First-principles data

Mo2TiWS8 [Imm2], neutral tungsten-on-molybdenum antisite (W_Mo), supercell of 24 atoms / r2SCAN+D3(BJ) / avg. 1NN radial relaxation around the defect (+ outward, − inward) -0.003 Å / largest displacement magnitude among host-lattice atoms 0.006 Å
NpSeO5, substitutional nitrogen on the oxygen site (N_O) (site 3 of 3) in a sheet, doped with 10% nitrogen / LDA+U / net magnetic moment of the simulation cell (spin only) 1 Bohr magnetons / highest spin magnetic moment among all atomic sites 1.098 Bohr magnetons
Hf5Ge3 [P63/mcm], substitutional niobium on the hafnium site (Nb_Hf) (8-fold site), on 1 of 20 sublattice sites / SG4 / electronic DOS in a window of about ±0.4 eV centered on the Fermi energy 0.510 states/eV per atom
K2NiCl4 [I4/mmm], (001) surface, 15.0 Å film / DFT (PBEsol) / electronic DOS in a window of about ±0.2 eV centered on the Fermi energy 0.250 states/eV per atom / spin polarisation in the vicinity of the Fermi level 13.32 % / highest spin magnetic moment among all atomic sites 0.223 Bohr magnetons
Cd3SSe2 [P63mc] / Stillinger-Weber (force field) / atomic volume 26.7 Å3/atom
Fe3Si [Fm-3m], Li substituting for Si, 1 in 8 / DFT (PBEsol) / electronic DOS in a window of about ±0.4 eV centered on the Fermi energy 1.001 states/eV per atom / spin polarisation in the vicinity of the Fermi level 14.12 % / highest spin magnetic moment among all atomic sites 2.411 Bohr magnetons
Cd3S2Te [Imm2] / DFT (LDA) (remark: doubtful: it includes the strain energy of another functional's geometry) / E_form -0.52 eV/atom
(110)-oriented AlMn surface [Pm-3m], slab thickness = 14.4 Å / PBEsol+DMFT / largest long-lived d-shell local moment in the paramagnetic state 3.472 Bohr magnetons / largest instantaneous d-shell magnetic moment 3.613 Bohr magnetons
Hf5Ga [Cmmm] / r2SCAN+SOC / calculated energy gap 0.00 eV
H6CoN2Cl2 [Imma], neutral nitrogen-on-chlorine antisite (N_Cl), 44-atom cell, chemical potentials of the pure elements / DFT (PBEsol) / formation energy 2.49 eV
WTe2 [P-6m2], sheet, 3 layers / TASK / EA 3.39 eV
sphalerite-type CdSe, substitutional antimony on the cadmium site (Sb_Cd), on 1 of 16 sublattice sites / DFT (r2SCAN) / calculated largest eigenvalue gap in the neighborhood of the Fermi level 1.049 eV / calculated energy of the lowest unoccupied state relative to the highest occupied state 0.000 eV [expt.: undoped CdSe (sphalerite, F-43m): band gap = 1.7 eV (300 K, direct)]
SnCuO3 [R-3] / DFT (PBEsol) / net magnetization 0.20 μB/atom
As2OS2 [C2/m] / r2SCAN+D3(BJ) / m_e* 0.44 m₀
AlGa2B2P5 [Cm], substitutional sulfur on the phosphorus site (S_P) (site 5 of 5), doped with 20% sulfur / DFT (LDA) / calculated largest eigenvalue gap in the neighborhood of the Fermi level 0.469 eV / calculated energy of the lowest unoccupied state relative to the highest occupied state 0.000 eV
L21 Co2FeGe, substitutional gallium on the germanium site (Ga_Ge), on 1 of 8 sublattice sites / PBEsol+DMFT / largest long-lived d-shell local moment in the paramagnetic state 2.578 Bohr magnetons / largest instantaneous d-shell magnetic moment 2.766 Bohr magnetons
Ga2Zn3Si3N8 [Cmm2], substitutional indium on the zinc site (In_Zn) (4-fold site), on 1 of 6 sublattice sites / DFT (r2SCAN) / calculated largest eigenvalue gap in the neighborhood of the Fermi level 0.704 eV / calculated energy of the lowest unoccupied state relative to the highest occupied state 0.000 eV
HfSe4 [P4/mcc] / DFT (PBEsol) / E_form -0.79 eV/atom
Ni4CoSi10 [C2/m] / hybrid DFT (HSE06) / electronic DOS in a window of about ±0.4 eV centered on the Fermi energy 0.162 states/eV per atom
(100)-oriented Al2Zn2Ca surface [I4/mmm], slab thickness = 6.1 Å / DFT (r2SCAN) / mean nearest-neighbour distance 2.619 Å / film thickness measured between the outermost atomic centers 4.195 Å / minimum interatomic distance 2.404 Å
Sc4AsTe4 [C2/m], (010) surface, 4.0 Å film / hybrid DFT (HSE06) / electronic DOS in a window of about ±0.2 eV centered on the Fermi energy 0.439 states/eV per atom
(11-20)-oriented Sn2Zr4CN surface [P-3m1], slab thickness = 5.0 Å / hybrid DFT (HSE06) / electronic DOS in a window of about ±0.2 eV centered on the Fermi energy 0.500 states/eV per atom
ThSi2-type YSi2 [I41/amd], Ta substituting for Y, 25% Ta / rev-vdW-DF2 / electronic DOS in a window of about ±0.4 eV centered on the Fermi energy 0.371 states/eV per atom
Ga2PtCa, (010) film, thickness ≈ 10 Å, Sr substituted for the outermost Ca / DFT (PBEsol) / mean nearest-neighbour distance 2.682 Å / thickness between the outermost atoms 8.981 Å / distance from a substituted site to the nearest host atom in the film 3.174 Å
AuSbS2 [P-1] / hybrid DFT (HSE06) / calculated largest eigenvalue gap in the neighborhood of the Fermi level 1.262 eV / calculated energy of the lowest unoccupied state relative to the highest occupied state 1.262 eV
Mn2AlSi [P4/mmm], (110) surface, 4.1 Å film / DFT (LDA) (remark: doubtful: it includes the strain energy of another functional's geometry) / surface energy σ 2.01 J/m^2
Al4CoSc2Ge2 [I4/mmm] / DFT (LDA) / electronic DOS in a window of about ±0.4 eV centered on the Fermi energy 0.313 states/eV per atom
Mn2MoB4 [Immm] / hybrid DFT (HSE06) / net magnetization 0.73 μB/atom
KAuC2 [P4/mmm], Ag substituting for Au, 1 in 8 / DFT (PBEsol) / calculated largest eigenvalue gap in the neighborhood of the Fermi level 1.804 eV / calculated energy of the lowest unoccupied state relative to the highest occupied state 1.804 eV
AlZr3O [Cmcm], neutral aluminum vacancy defect (Vac_Al), 30-atom cell, chemical potentials of the pure elements / DFT (PBEsol) / formation energy 2.74 eV
AlFe4Si3 [P4/mmm], neutral silicon vacancy defect (Vac_Si) (site 2 of 3), supercell of 32 atoms / DFT (PBEsol) / electronic DOS in a window of about ±0.4 eV centered on the Fermi energy 0.813 states/eV per atom
Zr2Y2N3 [P-1], neutral nitrogen vacancy defect (Vac_N) (next to 3 Y and 3 Zr), supercell of 35 atoms / BEEF-vdW / electronic DOS in a window of about ±0.4 eV centered on the Fermi energy 0.468 states/eV per atom